At the DFT (PBEsol) level, CsCuBr3 [No. 139] (+0.8% uniaxial strain along [001]) shows a strain energy Es of 0.105 meV atom⁻¹ and an axial stress under uniaxial loading (tensile positive) of 0.196 GPa.
According to M11, Al5Ga3As8 [Pmm2] has a computed band-gap energy of 5.73 eV.